Crystal & Space group & Functional & Result \\
\hline
Mg4Pd6SbAs & C2/m & HSE06 hybrid DFT & cell volume per atom 16.1 Å3/atom \\
BaAuSi$_3$ & I4mm, tetragonal & SevenNet-0 (machine-learned potential) & shear modulus (VRH average) 15.68 GPa; E$_{VRH}$ 44.04 GPa; elastic tensor component C$_{11}$ 93.45 GPa; elastic tensor component C$_{12}$ 68.13 GPa; elastic tensor component C$_{13}$ 64.93 GPa; elastic tensor component C$_{33}$ 108.2 GPa \\